Computed values

FePt2Sn4 (P-1), Ru dopant on a Fe site (RuFe), 1-in-4 replacement | r²SCAN | density of states N(E) averaged over approximately EF ± 0.4 eV 0.388 states/eV per atom | DOS spin polarization near EF -4.70 % | net spin magnetisation per cell 2.523 μ_B | largest on-site spin moment 2.927 μ_B
AuCuPd7 (Cm) | r²SCAN+SOC | density of states N(E) averaged over approximately EF ± 0.4 eV 1.291 states/eV per atom
Ti2Cl3I3 (Amm2), Sn substituting for Ti, 1 in 8 | rVV10 | density of states N(E) averaged over approximately EF ± 0.4 eV 0.693 states/eV per atom | DOS spin polarization near EF 26.69 % | net spin magnetisation per cell 1.994 μ_B | largest on-site spin moment 0.809 μ_B
La2PdRh (Pm) | TM | density of states N(E) averaged over approximately EF ± 0.4 eV 0.624 states/eV per atom | excess enthalpy over a mechanical mixture of Cmcm LaRh and Cmcm LaPd -10.60 meV per atom
MoNTa (P4/nmm) | LDA | density of states N(E) averaged over approximately EF ± 0.4 eV 0.282 states/eV per atom
Ba2Pt3Zn6 (P31m) | PBEsol | density of states N(E) averaged over approximately EF ± 0.4 eV 0.387 states/eV per atom
Pt2Si3 (P63/mmc), Au dopant on a Si site (AuSi) (4-fold site), 1-in-18 replacement | r²SCAN+rVV10 | density of states N(E) averaged over approximately EF ± 0.4 eV 0.252 states/eV per atom
Au3Pd4Ti (I4/mmm) | r²SCAN | density of states N(E) averaged over approximately EF ± 0.4 eV 0.490 states/eV per atom
CrO6Sr2Ti (Fm-3m), neutral Li interstitial (Li_i), 40-atom simulation cell | PBEsol | density of states N(E) averaged over approximately EF ± 0.4 eV 0.265 states/eV per atom | DOS spin polarization near EF 98.03 % | net spin magnetisation per cell 9 μ_B | largest on-site spin moment 1.802 μ_B
GaSc3Zn2 (P-3m1) | r²SCAN | density of states N(E) averaged over approximately EF ± 0.4 eV 0.634 states/eV per atom
Ta3Cr (Fm-3m) | PBEsol | density of states N(E) averaged over approximately EF ± 0.4 eV 1.190 states/eV per atom
Pd6SnTe2 (P31m), Se dopant on a Te site (SeTe), 1-in-12 replacement | HSE06 | density of states N(E) averaged over approximately EF ± 0.4 eV 0.369 states/eV per atom
NTi4 (Cmmm), neutral vacant Ti site (VTi) (14-fold site), 30-atom simulation cell | r²SCAN+rVV10 | density of states N(E) averaged over approximately EF ± 0.4 eV 0.830 states/eV per atom
Sc7Se13TeY7 (R3) | TM | density of states N(E) averaged over approximately EF ± 0.4 eV 0.561 states/eV per atom
Ag5Sr (F-43m), neutral vacant Ag site (VAg) (6-fold site), 24-atom simulation cell | HSE12 | density of states N(E) averaged over approximately EF ± 0.4 eV 0.275 states/eV per atom
O14Ru3Sr6 (P3), Os dopant on a Ru site (OsRu) (site 2 of 3), 1-in-6 replacement | v2-sregTM (remark: not the ground state) | density of states N(E) averaged over approximately EF ± 0.4 eV 0.227 states/eV per atom | DOS spin polarization near EF -70.02 % | net spin magnetisation per cell 12 μ_B | largest on-site spin moment 1.899 μ_B
LaV6Sn6 (P6/mmm), Ge substituting for Sn (site 1 of 3), 1 in 18 | r²SCAN+rVV10+SOC | density of states N(E) averaged over approximately EF ± 0.4 eV 0.595 states/eV per atom
CaScSn6 (P4/mmm) | PBEsol | density of states N(E) averaged over approximately EF ± 0.4 eV 0.464 states/eV per atom
Ag2NiO2 (R-3m), N dopant on an O site (NO), 7.14% N doping | mBEEF | density of states N(E) averaged over approximately EF ± 0.4 eV 0.319 states/eV per atom | largest on-site spin moment 0.928 μ_B
In3Pd2 (P-3m1), Tl dopant on an In site (TlIn) (11-fold site), 1-in-27 replacement | optB86b-vdW | density of states N(E) averaged over approximately EF ± 0.4 eV 0.285 states/eV per atom
Au2GaLaSi (P4/nmm) | OFR2 | density of states N(E) averaged over approximately EF ± 0.4 eV 0.374 states/eV per atom
Cu6GaSn (P-6m2) | r²SCAN | density of states N(E) averaged over approximately EF ± 0.4 eV 0.279 states/eV per atom
La2P2Pd5 (P4/mmm), neutral P self-interstitial (P_i), 36-atom simulation cell | optB88-vdW | density of states N(E) averaged over approximately EF ± 0.4 eV 0.324 states/eV per atom
CaYZn4 (Immm) | r²SCAN+rVV10+SOC | density of states N(E) averaged over approximately EF ± 0.4 eV 0.560 states/eV per atom
Fe15GaGe4 (P4/mmm) | HSE06 | density of states N(E) averaged over approximately EF ± 0.4 eV 0.395 states/eV per atom | DOS spin polarization near EF -38.62 % | largest on-site spin moment 3.012 μ_B
FeHf6Sn2 (P-62m) | r²SCAN | density of states N(E) averaged over approximately EF ± 0.4 eV 0.794 states/eV per atom
Cu3In4Ni5 (P2/m), neutral vacant Cu site (VCu) (next to 4 In and 8 Ni), 24-atom simulation cell | PBEsol | density of states N(E) averaged over approximately EF ± 0.4 eV 0.533 states/eV per atom
Ti2Mo2S5Se3 (P3m1), neutral S vacancy (site 4 of 5), 36-atom cell | r²SCAN+D3(BJ) | density of states N(E) averaged over approximately EF ± 0.4 eV 0.343 states/eV per atom
PdS6Ta2 (C2/m) | rev-vdW-DF2 | density of states N(E) averaged over approximately EF ± 0.4 eV 0.136 states/eV per atom
Hf3N8TaZr4 (R-3m) | OFR2 | density of states N(E) averaged over approximately EF ± 0.4 eV 0.330 states/eV per atom
Mo4Pd5Pt3 (C2) | r²SCAN | density of states N(E) averaged over approximately EF ± 0.4 eV 0.615 states/eV per atom | excess enthalpy over a mechanical mixture of Immm MoPt2 and Immm MoPd2 -20.36 meV per atom
Co2NiW (P4/mmm) | HISS (remark: doubtful: the average over energy may be far from the value at the Fermi level itself, and can even change the other way) | density of states N(E) averaged over approximately EF ± 0.4 eV 0.373 states/eV per atom